Me2AlCl adsorbed on the Si(100)-(2×1) surface with each dimer atom capped by one H, coverage 0.85 per nm², intact by CCSD(T)-corrected RPA+rSE//r2SCAN+rVV10 (remark: not checked against measurements; counts from the monomer, though the vapour can be largely dimers) → energy of adsorption, negative when adsorption is favorable -0.58 eV
PhSH adsorbed on Mo(110), with half a layer of O in threefold hollows (2×1), coverage 0.89 per nm², intact by rev-vdW-DF2 (remark: not checked against measurements) → energy of adsorption, negative when adsorption is favorable -1.23 eV
COS adsorbate on a hydroxylated monoclinic HfO<sub>2</sub>(-111) surface with terminal and bridging OH coverages of 2.3 and 2.3 per nm², respectively, coverage 0.76 per nm², intact by r2SCAN+rVV10 (remark: not checked against measurements; at best metastable, as a reacted form is lower in r2SCAN+rVV10) → energy of adsorption, negative when adsorption is favorable -0.77 eV
Si<sub>2</sub>Cl<sub>6</sub> adsorbed on the hydroxylated bixbyite Y<sub>2</sub>O<sub>3</sub> (111) surface (3.1 bridging OH nm⁻²), coverage 0.52 per nm², intact by HSE06-D3//r2SCAN+rVV10 (remark: not checked against measurements; partly dissociated, with a bond stretched by over 18%; at best metastable, as a reacted form is lower in r2SCAN+rVV10) → energy of adsorption, negative when adsorption is favorable -3.20 eV
cyclo[C(CH2)CHCHCHCH] adsorbed on Sc/Si-terminated ScSi(010) (axes c < a < b) by rev-vdW-DF2 (remark: this method missed its lab check) → E<sub>ad</sub> (negative = bound) -3.12 eV, formation energy with CH<sub>4</sub>(g) and H<sub>2</sub>(g) as reference states 4.72 eV
SiMe3(OH) adsorbed on fluorinated α-Al2O3(0001), with 15.3 bridging F per nm², coverage 0.73 per nm², intact by r2SCAN+rVV10 (remark: not checked against measurements) → energy of adsorption, negative when adsorption is favorable -0.37 eV
SiH<sub>3</sub>N(C(CH<sub>3</sub>)(NCH<sub>3</sub>))(CH<sub>3</sub>) at the Si-terminated CoSi<sub>2</sub> (111) surface by r2SCAN+rVV10//rev-vdW-DF2 (remark: the same calculation in rev-vdW-DF2 missed its lab check) → E<sub>ad</sub> (negative = bound) -1.25 eV, reaction energy of formation from gaseous CH<sub>4</sub>, NH<sub>3</sub>, SiH<sub>4</sub> and H<sub>2</sub> 3.62 eV
SiMe3(NHSiMe3) adsorbed on bare InP(110), coverage 0.68 per nm², intact by HSE06-D3//r2SCAN+rVV10 (remark: the same calculation in r2SCAN+rVV10 missed its lab check) → energy of adsorption, negative when adsorption is favorable -1.24 eV
NbCl<sub>5</sub> on the bare copper (111) surface, coverage 1.14 per nm², intact by rev-vdW-DF2 (remark: the same calculation in r2SCAN+rVV10 missed its lab check) → energy of adsorption, negative when adsorption is favorable -1.47 eV
AlHI<sub>2</sub>/Al<sub>3</sub>Ta(110) (Al-terminated) by RPBE//rev-vdW-DF2 (remark: the same calculation in rev-vdW-DF2 missed its lab check) → E<sub>ad</sub> (negative = bound) -1.71 eV, formation energy E<sub>f</sub> with respect to solid aluminum and gaseous HI and H<sub>2</sub> -3.16 eV
HCN on Ni/Si-terminated NiSi(111) by optB88-vdW//rev-vdW-DF2 (remark: the same calculation in rev-vdW-DF2 missed its lab check) → E<sub>ad</sub> (negative = bound) -2.06 eV, formation energy relative to CH<sub>4</sub>(g), NH<sub>3</sub>(g) and H<sub>2</sub>(g) 1.03 eV
HfI<sub>4</sub>/β-Si<sub>3</sub>N<sub>4</sub>(0001) with 6.0 F nm⁻² and 6.0 NH nm⁻², coverage 0.67 per nm², intact by r2SCAN+rVV10 (remark: not checked against measurements) → energy of adsorption, negative when adsorption is favorable -0.58 eV
RuCp2 adsorbed on α-quartz SiO2(0001) with 9.7 geminal silanols per nm², coverage 0.70 per nm², intact by rev-vdW-DF2//r2SCAN+rVV10 (remark: the same calculation in r2SCAN+rVV10 missed its lab check) → energy of adsorption, negative when adsorption is favorable -0.47 eV
SiCl<sub>4</sub>/diamond(100)-(2×1) with one H on every dimer atom, coverage 0.99 per nm², intact by r2SCAN+rVV10 (remark: not checked against measurements) → energy of adsorption, negative when adsorption is favorable -0.35 eV
Ru(EtCp)2 adsorbed on fluorinated β-Ga2O3(010), with 2.9 terminal F and 8.7 bridging F per nm², coverage 0.73 per nm², intact by RPBE-D3//r2SCAN+rVV10 (remark: not checked against measurements; the surface is metastable, as it has a lower form; a bond of the surface opens) → energy of adsorption, negative when adsorption is favorable -1.55 eV
(CH3)2NNH2(ads) on HfN(100) with Hf/N termination by RPBE//rev-vdW-DF2 (remark: the same calculation in rev-vdW-DF2 missed its lab check; the program warned about an electronic state) → E<sub>ad</sub> (negative = bound) -0.29 eV, formation energy relative to CH<sub>4</sub>(g), NH<sub>3</sub>(g) and H<sub>2</sub>(g) 3.63 eV
NH<sub>2</sub> on the fluorinated rutile SnO<sub>2</sub>(110) surface carrying 4.7 terminal and 4.7 bridging F atoms per nm², coverage 0.78 per nm², intact by ωB97M-V//r2SCAN+rVV10 (remark: not checked against measurements; depends on the slab's thickness) → energy of adsorption, negative when adsorption is favorable -0.87 eV
benzotriazole adsorbed on a free monolayer of MoS2, coverage 0.72 per nm², intact by ωB97M-V//r2SCAN+rVV10 (remark: not checked against measurements) → energy of adsorption, negative when adsorption is favorable -0.78 eV
Ru(cod)(CO)3 adsorbed on Ru(0001), cod: 1,5-cyclooctadiene by r2SCAN+rVV10//rev-vdW-DF2 (remark: the same calculation in rev-vdW-DF2 missed its lab check; a ligand is bound by another atom than usual) → E<sub>ad</sub> (negative = bound) -4.78 eV, formation energy taking Ru(s), CH<sub>4</sub>(g), H<sub>2</sub>O(g) and H<sub>2</sub>(g) as the reference states 10.87 eV
MoO<sub>2</sub>Cl<sub>2</sub> adsorbed on the hydroxylated bixbyite In<sub>2</sub>O<sub>3</sub> (111) surface (3.4 bridging OH nm⁻²), coverage 0.56 per nm², intact by RPBE-D3//r2SCAN+rVV10 (remark: not checked against measurements; a bond of the surface opens) → energy of adsorption, negative when adsorption is favorable -1.93 eV
Ru(EtCp)2 adsorbed on AlN(0001), with NH2 on three in four of the top Al atoms and NH3 on the rest, coverage 1.00 per nm², intact by HSE06-D3//r2SCAN+rVV10 (remark: not checked against measurements; the slab has an unscreened polarization field) → energy of adsorption, negative when adsorption is favorable -0.78 eV
TiCl4 adsorbed on bare hexagonal La2O3(0001), coverage 0.83 per nm², intact by ωB97M-V//r2SCAN+rVV10 (remark: not checked against measurements) → energy of adsorption, negative when adsorption is favorable -2.93 eV
HfCl4 adsorbed on GaAs(100)-(2×2), ending in As-S pairs, coverage 0.78 per nm², intact by HSE06-D3//r2SCAN+rVV10 (remark: not checked against measurements) → energy of adsorption, negative when adsorption is favorable -1.18 eV
Al(N(CH3)2)2(iPr-amd) adsorbed on Al/Ni-terminated NiAl(110), iPr-amd: N,N'-diisopropylacetamidinate by r2SCAN+rVV10//rev-vdW-DF2 (remark: the same calculation in rev-vdW-DF2 missed its lab check) → E<sub>ad</sub> (negative = bound) -2.17 eV, formation energy taking Al(s), CH<sub>4</sub>(g), NH<sub>3</sub>(g) and H<sub>2</sub>(g) as the reference states 7.97 eV
Cl<sub>2</sub> adsorbed at the fluorinated (10-10) face of wurtzite ZnO, 11.9 F per square nanometre, coverage 0.75 per nm², intact by rev-vdW-DF2//r2SCAN+rVV10 (remark: not checked against measurements; the surface is metastable, as it has a lower form) → energy of adsorption, negative when adsorption is favorable -0.27 eV
Hhfac adsorbed on Ir(211), Hhfac: hexafluoroacetylacetone (enol) by RPBE//rev-vdW-DF2 (remark: the same calculation in rev-vdW-DF2 missed its lab check) → E<sub>ad</sub> (negative = bound) -0.77 eV, reaction energy of formation from gaseous H<sub>2</sub>O, CH<sub>4</sub>, HF and H<sub>2</sub> 10.56 eV
SiF<sub>2</sub>I<sub>2</sub> adsorbed on Ru/Si-terminated CsCl-type RuSi(110) by r2SCAN+rVV10//rev-vdW-DF2 (remark: the same calculation in rev-vdW-DF2 missed its lab check; an adsorbed state has a lower form, perhaps behind a barrier) → E<sub>ad</sub> (negative = bound) -0.96 eV, reaction energy of formation from gaseous HF, SiH<sub>4</sub>, HI and H<sub>2</sub> -4.95 eV
HCl adsorbed on H-terminated Ge(100)-(2×1) with one H per dimer atom, coverage 0.78 per nm², intact by RPBE-D3//r2SCAN+rVV10 (remark: not checked against measurements) → energy of adsorption, negative when adsorption is favorable -0.19 eV
NH<sub>2</sub> adsorbed on chlorinated rutile TiO<sub>2</sub>(110) with 2.6 terminal and 2.6 bridging Cl per nm², coverage 0.87 per nm², intact by RPBE-D3//r2SCAN+rVV10 (remark: not checked against measurements; depends on the slab's thickness) → energy of adsorption, negative when adsorption is favorable -1.27 eV
EtSH adsorbed on bare α-MoO3(010), coverage 0.77 per nm², intact by RPBE-D3//r2SCAN+rVV10 (remark: not checked against measurements; the gap nearly closes, so it's sensitive to the cell and method) → energy of adsorption, negative when adsorption is favorable -0.28 eV
SiCl<sub>2</sub> adsorbed at the bare (100) facet of TiN, coverage 0.86 per nm², intact by r2SCAN+rVV10 in VASP (remark: this method missed its lab check) → energy of adsorption, negative when adsorption is favorable -2.62 eV